Computed values

Calculations on Cs2AgRhF6 (Fm-3m, No. 225) with BLYP yield a calculated band gap of 1.38 eV.

Calculations on KCuSe (Cmcm) with r²SCAN yield a formation energy of -0.77 eV per atom.

Calculations on InB5P3Sb3 (P3m1, No. 156) with MACE-MPA-0 (machine-learned potential) (remark: without LO-TO splitting) yield a maximum zone-center phonon frequency (no LO-TO splitting) of 567 cm^-1.

Calculations on MgLuCu2 (Fm-3m, No. 225) with r²SCAN yield a lowest zone-center optical phonon frequency (negative if imaginary) of 86.25 cm^-1.

With r²SCAN+SOC, we obtain for SrIr2B2N (I4/mmm, No. 139) (at 5 GPa) a mean atomic volume of 12.4 Å³/atom.

Calculations on Sc2CrN3 (I4/mmm) with HSE06 (remark: not the ground state) yield a B0 of 228 GPa.

With PBEsol, we obtain for SrAcAlO4 (I4mm, No. 107) (remark: without LO-TO splitting) a maximum zone-center phonon frequency (no LO-TO splitting) of 621 cm^-1.

Calculations on SrN3Cl (P21/m) with PBEsol (remark: doubtful) yield a hole eff. mass (directional harmonic avg.) of 7.035 m0.

Calculations on ScZr4Tl (Cmmm, No. 65) with HSE06 yield a lowest zone-center optical phonon frequency (negative if imaginary) of 76.76 cm^-1.

Calculations on LaZn3 (Pmmn) (on the lattice of LaAl3) with PBEsol yield an electronic density of states near the Fermi level (within about 0.2 eV) of 0.855 states/eV per atom.

With GAM, we obtain for ordered Rb0.5Na0.5InSi (P4mm, No. 99) a mean atomic volume of 29.1 Å³/atom.

With AM05, we obtain for NiGaP (F-43m, No. 216) a formation energy of -0.37 eV per atom.

Calculations on SiNbC2 (I41/amd) with HSE06 yield a calculated band gap of 0.00 eV.

Calculations on Nb3VP4 (P3m1, No. 156) with r²SCAN (remark: without LO-TO splitting) yield a maximum zone-center phonon frequency (no LO-TO splitting) of 407 cm^-1.

Calculations on ordered BaTeSe0.5S0.5 (P1, No. 1) (-2.4% biaxial strain in the (001) plane) with r²SCAN (remark: doubtful) yield an energy difference ΔE with respect to the unstrained lattice of 7.420 meV atom⁻¹.

Calculations on Na2CaMgAs2 (P-4m2) with r²SCAN yield a formation energy of -0.84 eV per atom.